DFT results

Crystal  Symmetry  System  Functional  Remark  Thermopower at 600 K for a doping level of 1e+18 cm⁻³ [uV/K]  Thermopower at 600 K for a doping level of 1e+19 cm⁻³ [uV/K]  Thermopower at 600 K for a doping level of 1e+20 cm⁻³ [uV/K]  Thermopower at 600 K for a doping level of 1e+21 cm⁻³ [uV/K]
orthorhombic Ba₆Mg₇H₂₆  Immm  conduction-band electrons  r2SCAN + spin-orbit coupling  -  -630  -432  -234  -50
orthorhombic SrSn₂O₃  Pcca  p-type conduction  r2SCAN + spin-orbit coupling  -  744  546  349  158
monoclinic In₆Se₇  P2₁/m  conduction-band electrons  HSE06 + spin-orbit coupling  -  -240  -265  -142  -46
monoclinic GeOSe  P2₁/c  conduction-band electrons  HSE06 + spin-orbit coupling  -  -505  -311  -143  -42
monoclinic ZnInGaTe₂Se₂  C2  p-type conduction  HSE06 + spin-orbit coupling  -  512  319  162  89
rhombohedral Mg₂ScSbO₆  R3  conduction-band electrons  HSE06 + spin-orbit coupling  -  -493  -298  -127  -79
double perovskite Sr₂CaUO₆  -  p-type conduction  r2SCAN + spin-orbit coupling  -  768  569  371  177
Cu2Ga2SeS3  C2  holes  r2SCAN + spin-orbit coupling  The undoped crystal's own electrons and holes change the coefficient by 10 μV/K or more up to 10¹⁸ per cm³ at 900 K, and the second set's often at heavier doping and lower temperature too. Those values hang on the gap, and on giving electrons and holes the same relaxation time. r2SCAN usually makes a gap too narrow. HSE06 gives these bands a gap of 1.93 eV  653  457  273  134